Computed values

Compound; Case; Method; Remark; Result
amorphous In-Ga mixed oxide with a molar In-to-Ga ratio of 1:1; "O atom (bonded to 2 In and 2 Ga; 3.11 Å from the defect) at an O vacancy holding two H (charge +2; as one H on metal and a hydroxyl; the missing O was bonded to 1 In and 2 Ga; nearest metals In at 2.0 Å, Ga at 2.2 Å, Ga at 2.2 Å, Ga at 3.2 Å and In at 3.3 Å)"; r2SCAN; "not checked against measurements; a learned potential made the glass; the structure isn't a minimum in HSE06; without the cell's charged background, about 0.2 eV higher per unit of positive charge; with the core hole its sign may differ"; "initial-state O 1s binding-energy shift (relative to its element's mean in the defect-free film) 0.34 eV; initial-state O 1s binding-energy shift (relative to the same atom without the defect) 0.37 eV"
a-In–Ga–Zn–O with cation ratio In:Ga:Zn = 2:1:2; "O atom (neighbours Zn at 1.95 Å (which has 3 O), Zn at 1.99 Å (4 O), In at 2.07 Å (4 O); 2.84 Å from the defect) at an O vacancy holding one H (charge +1; as H on metal; the missing O was bonded to 1 In, 1 Ga and 2 Zn; nearest metals Zn at 2.0 Å, Zn at 2.0 Å, Ga at 2.2 Å, In at 2.9 Å and Zn at 3.1 Å)"; r2SCAN; "not checked against measurements; a learned potential made the glass; includes a lasting rearrangement of the glass; without the cell's charged background, about 0.2 eV higher per unit of positive charge; with the core hole its sign may differ"; "initial-state O 1s binding-energy shift (relative to its element's mean in the defect-free film) 0.58 eV; initial-state O 1s binding-energy shift (relative to the same atom without the defect) 0.58 eV"
InGaZnO4 (amorphous, quench rate = 3 K/ps); "O atom (bonded to 2 In and 1 Ga; 3.86 Å from the defect) at interstitial H (charge -1; as a hydroxyl; nearest metals Ga at 2.4 Å, Zn at 2.6 Å, Ga at 2.6 Å, In at 2.7 Å and In at 2.9 Å)"; r2SCAN; "not checked against measurements; a learned potential made the glass; metals trap two of the electrons, and in HSE06 such forms are almost never as stable as charge +1; includes a lasting rearrangement of the glass; without the cell's charged background, about 0.2 eV higher per unit of positive charge; with the core hole its sign may differ"; "initial-state O 1s binding-energy shift (relative to its element's mean in the defect-free film) -0.21 eV; initial-state O 1s binding-energy shift (relative to the same atom without the defect) -0.05 eV"
a-In–Ga–Zn–O with cation ratio In:Ga:Zn = 1:3:6; "O atom (bonded to 1 In, 1 Ga and 2 Zn; 3.74 Å from the defect) at an O vacancy holding one H (charge +1; as H on metal; the missing O was bonded to 1 In, 2 Ga and 1 Zn; nearest metals Ga at 1.8 Å, Zn at 1.9 Å, In at 2.6 Å, Ga at 2.9 Å and Ga at 3.3 Å)"; r2SCAN; "not checked against measurements; a learned potential made the glass; includes a lasting rearrangement of the glass; without the cell's charged background, about 0.2 eV higher per unit of positive charge; with the core hole its sign may differ"; "initial-state O 1s binding-energy shift (relative to its element's mean in the defect-free film) 0.48 eV; initial-state O 1s binding-energy shift (relative to the same atom without the defect) 0.02 eV"
amorphous In-Ga-Zn oxide (In:Ga:Zn = 5:1:3); "O atom (bonded to 2 In and 2 Zn; 3.20 Å from the defect) at an O vacancy holding two H (charge 0; as two H on metals; the missing O was bonded to 3 In and 1 Zn; nearest metals In at 2.0 Å, In at 2.5 Å, Zn at 2.5 Å, In at 2.7 Å and In at 2.8 Å)"; r2SCAN; "not checked against measurements; a learned potential made the glass; includes a lasting rearrangement of the glass; with the core hole its sign may differ"; "initial-state O 1s binding-energy shift (relative to its element's mean in the defect-free film) -0.03 eV; initial-state O 1s binding-energy shift (relative to the same atom without the defect) 0.28 eV"
a-In–Ga–Zn–O with cation ratio In:Ga:Zn = 3:2:1; "O atom (bonded to 3 In and 1 Ga; 3.33 Å from the defect) at an O vacancy holding one H (charge -1; as H on metal; the missing O was bonded to 2 In and 2 Ga; nearest metals In at 2.0 Å, In at 2.3 Å, Ga at 2.3 Å, Ga at 2.3 Å and In at 2.9 Å)"; r2SCAN; "not checked against measurements; a learned potential made the glass; it may ionize in a larger cell; metals trap two of the electrons, and in HSE06 such forms are almost never as stable as charge +1; without the cell's charged background, about 0.2 eV higher per unit of positive charge; with the core hole its sign may differ"; "initial-state O 1s binding-energy shift (relative to its element's mean in the defect-free film) 0.09 eV; initial-state O 1s binding-energy shift (relative to the same atom without the defect) -0.11 eV"
a-In–Ga–Zn–O with cation ratio In:Ga:Zn = 1:1:2; "O atom (bonded to 1 In, 1 Ga and 1 Zn; 3.31 Å from the defect) at interstitial H (charge -1; as H on metal; nearest metals Zn at 1.7 Å, In at 1.9 Å, Zn at 3.2 Å, Ga at 3.3 Å and Ga at 3.3 Å)"; r2SCAN; "not checked against measurements; a learned potential made the glass; usually not the lowest form at this charge; without the cell's charged background, about 0.2 eV higher per unit of positive charge; with the core hole its sign may differ"; "initial-state O 1s binding-energy shift (relative to its element's mean in the defect-free film) 0.07 eV; initial-state O 1s binding-energy shift (relative to the same atom without the defect) 0.02 eV"
amorphous In-Ga-Zn oxide (In:Ga:Zn = 2:1:1); O atom (neighbours In at 2.11 Å (which has 5 O), In at 2.12 Å (6 O), In at 2.21 Å (5 O), In at 2.32 Å (6 O)), defect-free, quenched sample 4; r2SCAN; "not checked against measurements; a learned potential made the glass"; initial-state O 1s binding-energy shift (relative to its element's mean in the defect-free film) 0.20 eV
amorphous In-Ga oxide (In:Ga = 3:1); "O atom (bonded to 2 In and 1 Ga; 3.89 Å from the defect) at an O vacancy holding two H (charge +2; as one H on metal and a hydroxyl; the missing O was bonded to 2 In and 2 Ga; nearest metals Ga at 2.0 Å, In at 2.2 Å, Ga at 2.2 Å, In at 2.7 Å and Ga at 3.4 Å)"; r2SCAN; "not checked against measurements; a learned potential made the glass; without the cell's charged background, about 0.2 eV higher per unit of positive charge; with the core hole its sign may differ"; "initial-state O 1s binding-energy shift (relative to its element's mean in the defect-free film) 0.06 eV; initial-state O 1s binding-energy shift (relative to the same atom without the defect) 0.05 eV"
a-In–Ga–Zn–O with cation ratio In:Ga:Zn = 1:1:4; "O atom (bonded to 2 In and 1 Zn; 3.51 Å from the defect) at an O vacancy (charge 0; the missing O was bonded to 1 In, 1 Ga and 1 Zn; nearest metals In at 1.1 Å, Zn at 1.8 Å, Ga at 2.9 Å, Zn at 3.1 Å and Zn at 3.3 Å)"; r2SCAN; "not checked against measurements; a learned potential made the glass; with the core hole its sign may differ"; "initial-state O 1s binding-energy shift (relative to its element's mean in the defect-free film) -0.27 eV; initial-state O 1s binding-energy shift (relative to the same atom without the defect) -0.01 eV"
a-In–Ga–Zn–O with cation ratio In:Ga:Zn = 1:4:1; "O atom (bonded to 1 In and 3 Ga; to 1 In and 2 Ga without the defect; 3.47 Å from the defect) at an O vacancy (charge +2; the missing O was bonded to 1 In and 2 Ga; nearest metals Ga at 2.4 Å, In at 2.5 Å, Ga at 2.9 Å, Ga at 2.9 Å and Ga at 3.3 Å)"; r2SCAN; "not checked against measurements; a learned potential made the glass; without the cell's charged background, about 0.2 eV higher per unit of positive charge; with the core hole its sign may differ"; "initial-state O 1s binding-energy shift (relative to its element's mean in the defect-free film) 0.47 eV; initial-state O 1s binding-energy shift (relative to the same atom without the defect) 0.33 eV"
amorphous Ga-Zn mixed oxide with a molar Ga-to-Zn ratio of 1:5; "O atom (bonded to 4 Zn; 2.79 Å from the defect) at an O vacancy holding two H (charge 0; as two H on metals; the missing O was bonded to 2 Ga and 1 Zn; nearest metals Ga at 1.7 Å, Zn at 1.9 Å, Ga at 2.9 Å, Zn at 3.4 Å and Zn at 3.6 Å)"; r2SCAN; "not checked against measurements; a learned potential made the glass; includes a lasting rearrangement of the glass; with the core hole its sign may differ"; "initial-state O 1s binding-energy shift (relative to its element's mean in the defect-free film) 0.16 eV; initial-state O 1s binding-energy shift (relative to the same atom without the defect) 0.06 eV"
a-In–Ga–Zn–O with cation ratio In:Ga:Zn = 1:3:2; "O atom (bonded to 3 In and 1 Zn; 3.36 Å from the defect) at an O vacancy (charge +2; the missing O was bonded to 1 In, 1 Ga and 1 Zn; nearest metals In at 2.4 Å, Zn at 2.4 Å, Ga at 3.2 Å, Ga at 3.3 Å and In at 3.4 Å)"; r2SCAN; "not checked against measurements; a learned potential made the glass; includes a lasting rearrangement of the glass; without the cell's charged background, about 0.2 eV higher per unit of positive charge; with the core hole its sign may differ"; "initial-state O 1s binding-energy shift (relative to its element's mean in the defect-free film) -0.08 eV; initial-state O 1s binding-energy shift (relative to the same atom without the defect) 0.57 eV"
a-In–Ga–Zn–O with cation ratio In:Ga:Zn = 5:1:6; "O atom (bonded to 3 In; to 4 In without the defect; 2.79 Å from the defect) at interstitial H (charge +1; as a hydroxyl; nearest metals Zn at 2.6 Å, In at 2.7 Å, In at 2.7 Å, In at 2.9 Å and Zn at 2.9 Å)"; r2SCAN; "not checked against measurements; a learned potential made the glass; without the cell's charged background, about 0.2 eV higher per unit of positive charge; with the core hole its sign may differ"; "initial-state O 1s binding-energy shift (relative to its element's mean in the defect-free film) -0.05 eV; initial-state O 1s binding-energy shift (relative to the same atom without the defect) -0.04 eV"
amorphous Al2O3 sandwiched between Mo(110) electrodes with 6.2 additional O atoms/nm²; model's only O atom bonded to two Al and two Mo in the amorphous Al2O3 in a stack; PBEsol on r²SCAN geometries; "atoms' shifts narrowly missed their lab check; one small model of the interface; the stack has a lower, rebuilt form; the shift's zero is unsure by a few tenths of an eV"; initial-state O 1s binding-energy shift (relative to the mean line 3 to 5.5 Å from the metal in the amorphous Al2O3) 0.25 eV
a-In–Ga–Zn–O with cation ratio In:Ga:Zn = 4:1:1; "O atom (bonded to 3 In and 1 Ga; 2.98 Å from the defect) at an O vacancy (charge +2; the missing O was bonded to 3 In and 1 Ga; nearest metals In at 2.2 Å, In at 2.4 Å, Ga at 2.6 Å, In at 2.8 Å and In at 3.8 Å)"; r2SCAN; "not checked against measurements; a learned potential made the glass; without the cell's charged background, about 0.2 eV higher per unit of positive charge; with the core hole its sign may differ"; "initial-state O 1s binding-energy shift (relative to its element's mean in the defect-free film) 0.53 eV; initial-state O 1s binding-energy shift (relative to the same atom without the defect) -0.07 eV"